Simulation summary

We ran HSE06-D3//r2SCAN+rVV10 on AlEt3 adsorbed on hydroxylated hexagonal La2O3(0001), with 10.0 OH per nm² (adsorbed without dissociation, 0.83/nm²) (remark: not checked against measurements; one of several forms of this termination; counts from the monomer, though the vapour can be largely dimers; the surface is metastable, as it has a lower form) and found that its E_ads (negative for stable adsorption) is -2.67 eV.
We ran rev-vdW-DF2//r2SCAN+rVV10 on adsorption system of CH3 on hydroxylated TiO2(001) (anatase), 4.7 terminal OH nm^-2 (adsorbed without dissociation, 0.78/nm²) (remark: not checked against measurements; a self-trapped state could be lower; the gap nearly closes, so it's sensitive to the cell and method; the real surface's reconstruction is left out) and found that its E_ads (negative for stable adsorption) is -1.49 eV.
We ran rev-vdW-DF2 on Ir(EtCp)(chd) adsorbed on Ir(111) precovered with 1.2 (EtCp) per nm² (1.61 nm² cell, chd: 1,3-cyclohexadiene) (remark: this method missed its lab check on clean surfaces) and found that its adsorption energy (negative values indicate binding) is -1.00 eV and its change in adsorption energy relative to the clean surface (positive = weaker binding) is 0.29 eV.
When SiF3CH3 adspecies on the Si termination of TaSi2(10-12) is calculated with optB88-vdW//rev-vdW-DF2 (remark: the same calculation in rev-vdW-DF2 missed its lab check), the adsorption energy (negative values indicate binding) is -0.40 eV and the formation energy with CH4(g), SiH4(g), HF(g) and H2(g) as reference species is -4.43 eV.
We ran rev-vdW-DF2 on HF/PtSi(011), Si-terminated, axes b < a < c (remark: this method missed its lab check) and found that its adsorption energy (negative values indicate binding) is -0.23 eV.
When Si(OH)(OtBu)3 adsorbed on hydroxylated α-Al2O3(0001), with 15.3 bridging OH per nm² (adsorbed without dissociation, 0.73/nm²) is calculated with RPBE-D3//r2SCAN+rVV10 (remark: not checked against measurements), the E_ads (negative for stable adsorption) is -1.51 eV.
We ran r2SCAN+rVV10 on CF3 adsorption on Si(100)-2×1 with a single Cl on each atom of every dimer (adsorbed without dissociation, 0.85/nm²) (remark: not checked against measurements; a bond of the surface opens) and found that its E_ads (negative for stable adsorption) is -0.37 eV.
When Al(acac)(CH3)2 on the Mo(110) surface (acac: acetylacetonate) is calculated with RPBE//rev-vdW-DF2 (remark: the same calculation in rev-vdW-DF2 missed its lab check; some starts fell apart, so it may be short-lived), the adsorption energy (negative values indicate binding) is -0.46 eV and the formation energy ΔEf with respect to solid aluminum and gaseous CH4, H2O and H2 is 5.33 eV.
When adsorbed AlClI2 on Al/Sc-terminated Al3Sc(111) is calculated with r2SCAN+rVV10//rev-vdW-DF2 (remark: the same calculation in rev-vdW-DF2 missed its lab check), the adsorption energy (negative values indicate binding) is -2.34 eV and the formation energy ΔEf with respect to solid aluminum and gaseous HCl, HI and H2 is -5.26 eV.
We ran ωB97M-V//r2SCAN+rVV10 on AlMeCl2 adsorbed on a free monolayer of MoS2 (adsorbed without dissociation, 0.72/nm²) (remark: not checked against measurements; counts from the monomer, though the vapour can be largely dimers) and found that its E_ads (negative for stable adsorption) is -0.69 eV.
We ran rev-vdW-DF2//r2SCAN+rVV10 on SiMe3(NHSiMe3) adsorbed on fluorinated monoclinic HfO2(001), with 7.6 bridging F per nm² (adsorbed without dissociation, 0.95/nm²) (remark: not checked against measurements; one of several forms of this termination; the surface is metastable, as it has a lower form) and found that its E_ads (negative for stable adsorption) is -0.81 eV.
We ran RPBE-D3//r2SCAN+rVV10 on CO adsorbed on amorphous SiO2 with 4.1 OH per nm² (coverage 0.69 per nm², intact) (remark: the same calculation in r2SCAN+rVV10 missed its lab check; one small patch, and a learned potential made the glass; the surface is metastable, as it has a lower form) and found that its E_ads (negative for stable adsorption) is -0.32 eV.
We ran rev-vdW-DF2 on CH3OH adsorbed on the Ru(0001) surface with 1.9 preadsorbed Cp ligands per nm² (lateral cell area: 1.59 nm²) (remark: this method missed its lab check on clean surfaces) and found that its adsorption energy (negative values indicate binding) is -0.60 eV.
When clean beta-phase Ga2O3(010) substrate after W(CO)6 adsorption (adsorbed without dissociation, 0.73/nm²) is calculated with r2SCAN+rVV10 (remark: not checked against measurements; the surface is metastable, as it has a lower form), the E_ads (negative for stable adsorption) is -1.73 eV.
When SiH2Cl2 adsorbed on bare Ge(100), with buckled dimers (p(2×2)) (coverage 0.78 per nm², intact) is calculated with RPBE-D3//r2SCAN+rVV10 (remark: the same calculation in r2SCAN+rVV10 missed its lab check; at best metastable, as a reacted form is lower in r2SCAN+rVV10), the E_ads (negative for stable adsorption) is -0.35 eV.
We ran r2SCAN+rVV10//rev-vdW-DF2 on CF2CCHC(CF2)OH adsorbed on Al-terminated θ-CuAl2(001) (remark: the same calculation in rev-vdW-DF2 missed its lab check; some starts fell apart, so it may be short-lived) and found that its adsorption energy (negative values indicate binding) is -3.40 eV and its formation energy with H2O(g), CH4(g), HF(g) and H2(g) as reference species is 8.98 eV.
We ran rev-vdW-DF2//r2SCAN+rVV10 on MeOH adsorbed on bare bixbyite In2O3(111) (adsorbed without dissociation, 0.56/nm²) and found that its E_ads (negative for stable adsorption) is -0.96 eV.
When trisilylamine adsorbed on TiN(111), with a full layer of NH in the places of the next N (adsorbed without dissociation, 1.08/nm²) is calculated with r2SCAN+rVV10 (remark: not checked against measurements; an idealized termination), the E_ads (negative for stable adsorption) is -0.52 eV.
When MeOH adsorbed on 4H-SiC(0001), with one H on each top Si atom (adsorbed without dissociation, 1.02/nm²) is calculated with RPBE-D3//r2SCAN+rVV10 (remark: not checked against measurements), the E_ads (negative for stable adsorption) is -0.19 eV.
We ran rev-vdW-DF2 on adsorbed MoCl5 on β-phase Mo2N(001) with a mixed Mo–N termination (remark: this method missed its lab check) and found that its adsorption energy (negative values indicate binding) is -6.74 eV and its formation energy relative to Mo(s), HCl(g) and H2(g) is -7.41 eV.
We ran RPBE//rev-vdW-DF2 on Si3H8 on the Si-terminated C49-TiSi2(021) surface (a < c < b) (remark: the same calculation in rev-vdW-DF2 missed its lab check; an adsorbate has partly split) and found that its adsorption energy (negative values indicate binding) is 0.27 eV and its E_f (vs. SiH4(g), H2(g)) is 0.47 eV.
When GaMe3 adsorbed on bare GaN(10-10) (coverage 1.01 per nm², intact) is calculated with RPBE-D3//r2SCAN+rVV10 (remark: not checked against measurements; at best metastable, as a reacted form is lower in r2SCAN+rVV10), the E_ads (negative for stable adsorption) is -1.31 eV.
When pyridine adsorbed on bare GaAs(110) (adsorbed without dissociation, 0.74/nm²) is calculated with r2SCAN+rVV10 in VASP (remark: this method missed its lab check), the E_ads (negative for stable adsorption) is -1.39 eV.
When Pt(MeCp)Me3 adsorbed on fluorinated monoclinic ZrO2(-111), with 18.0 F per nm² (adsorbed without dissociation, 0.75/nm²) is calculated with r2SCAN+rVV10 (remark: not checked against measurements; the surface is metastable, as it has a lower form; a bond of the surface opens), the E_ads (negative for stable adsorption) is -0.76 eV.
We ran RPBE-D3//r2SCAN+rVV10 on MoO2Cl2(ads) on Si0.5Ge0.5(100)-(2×1)-H, with two H per dimer, one on each atom (adsorbed without dissociation, 0.82/nm²) (remark: not checked against measurements; one random arrangement of the alloy; at best metastable, as a reacted form is lower in r2SCAN+rVV10) and found that its E_ads (negative for stable adsorption) is -0.47 eV.
When SiCl4 adsorbed on bare α-MoO3(010) (coverage 0.77 per nm², intact) is calculated with RPBE-D3//r2SCAN+rVV10 (remark: not checked against measurements), the E_ads (negative for stable adsorption) is -0.31 eV.
We ran r2SCAN+rVV10//rev-vdW-DF2 on MoI4 adsorbed on Si-terminated hexagonal MoSi2(10-11) (remark: the same calculation in rev-vdW-DF2 missed its lab check; the surface itself rearranges) and found that its adsorption energy (negative values indicate binding) is -3.66 eV and its formation energy relative to Mo(s), HI(g) and H2(g) is -5.01 eV.
When MoF6 on amorphous Si2N2O with NH2, OH and NH surface densities of 1.7, 3.4 and 3.4 nm⁻² (adsorbed without dissociation, 0.85/nm²) is calculated with rev-vdW-DF2//r2SCAN+rVV10 (remark: not checked against measurements; one small patch, and a learned potential made the glass; the surface is metastable, as it has a lower form), the E_ads (negative for stable adsorption) is -0.45 eV.
We ran r2SCAN+rVV10 on AlCl3 adsorbed on β-Si3N4(0001) carrying 6.0 F atoms and 6.0 NH groups per square nanometre (adsorbed without dissociation, 0.67/nm²) (remark: not checked against measurements; counts from the monomer, though the vapour can be largely dimers) and found that its E_ads (negative for stable adsorption) is -1.08 eV.
When ZrBr4(ads) on clean Cu(111) (adsorbed without dissociation, 1.14/nm²) is calculated with r2SCAN+rVV10 (remark: this method missed its lab check), the E_ads (negative for stable adsorption) is -1.98 eV.
We ran r2SCAN+rVV10 on F/rutile-SnO2(110) (clean surface) (adsorbate loading of 0.78 per nm²) (remark: not checked against measurements; the gap nearly closes, so it's sensitive to the cell and method; depends on the slab's thickness) and found that its E_ads (negative for stable adsorption) is -2.60 eV and its adsorption energy E_ads, with ½ E(F2) as the adsorbate reference is -1.74 eV.
When adsorbed Al(CH3)2Cl on Al/Rh-terminated RhAl(110) is calculated with rev-vdW-DF2 (remark: this method missed its lab check), the adsorption energy (negative values indicate binding) is -1.62 eV and the formation energy ΔEf with respect to solid aluminum and gaseous CH4, HCl and H2 is -1.48 eV.